Formula; Space group; System; Method; V/N [Å3/atom]
Ta2TiWC3; R3m; -; r2SCAN; 11.7
AlNbO4; No. 65; -1.5% [100] uniaxial strain; PBEsol; 10.2
Co2Ni3Ti3; No. 189; -; PBEsol; 12.4
Al3CuNbTa; No. 160; -2% [1-100] uniaxial strain; PBEsol; 14.6